We ran r²SCAN on V$_4$Ru$_8$Ga$_3$Si [Pmmm] and found that its average distance from Si to its 8 nearest neighbors is 2.568 Å.